First-principles data

Compound & Space group & Case & Method & Remark & Result & expt. \\
\hline
GaAl4As5 & Imm2 & - & r2SCAN meta-GGA & - & computed maximum gap around the Fermi energy 1.772 eV; computed HOMO-LUMO energy gap ΔE$_{HL}$ 1.772 eV & - \\
MgSn$_{2}$O$_{5}$ (001) surface & Cmcm & thickness t = 5.1 Å & MACE-MPA-0 (machine-learned potential) & - & specific surface energy 1.7 J/m² & - \\
tetragonal LaOCl (100) surface & P4/nmm & thickness t = 8.3 Å & r2SCAN meta-GGA & - & CBM depth below vacuum 1.3 eV & - \\
ordered Rb$_{0.75}$Na$_{0.25}$MgF$_{3}$ & Im$\bar{3}$m & point defect $\mathrm{H_{i}}^{0}$, simulation box of 40 atoms & GGA-PBE & - & computed maximum gap around the Fermi energy 3.321 eV; computed HOMO-LUMO energy gap ΔE$_{HL}$ 3.321 eV & - \\
antifluorite K$_{2}$O (110) surface & Fm$\bar{3}$m & thickness t = 11.2 Å & HSE06 hybrid DFT & - & CBM depth below vacuum 1.3 eV & - \\
wurtzite MgTe (11$\bar{2}$0) surface & - & thickness t = 11.5 Å & HSE06@PBE & - & computed bandgap energy 3.3 eV & bulk MgTe (β, wurtzite, P63mc): band gap = 3.49 eV (direct) \\
r-BN & - & 2D sheet, 4-layer-thick film & r²SCAN+rVV10 & doubtful & CBM depth below vacuum 1.1 eV & BN (cubic, F-43m): electron affinity = -0.3 eV \\
Li$_{2}$RuSb$_{2}$ (010) surface & Cmcm & thickness t = 7.0 Å & PET-OMAD-S (machine-learned potential) & - & specific surface energy 0.2 J/m² & - \\